Simulation summary

m-O2Zr, Si-Sr pair (Si_{Zr}–Sr_{Zr}), charge -1, spin 1/2, about C1 symmetry, nucleus: Zr with 7 O at 2.07 to 2.28 Å, 2.17 Å from the atom with the most spin; PBEsol on HSE06 geometries (remark: this charge is never the stable one; the isotropic part lacks core polarization); ⁹¹Zr dipolar hyperfine term T (A∥ = a_iso + 2T) -1.64 MHz
ordered Hf0.5Zr0.5O2 (space group Pc, no. 7), Si-Si pair (Si_{Hf}–Si_{Hf}), polar orthorhombic phase, Hf and Zr in alternate (001) planes, charge +1, spin 1/2, about C1 symmetry, nucleus: Zr with 7 O at 2.05 to 2.66 Å, 2.66 Å from the atom with the most spin; PBEsol on HSE06 geometries (remark: a lower, rearranged state exists; the isotropic part lacks core polarization); ⁹¹Zr dipolar hyperfine term T (A∥ = a_iso + 2T) 0.18 MHz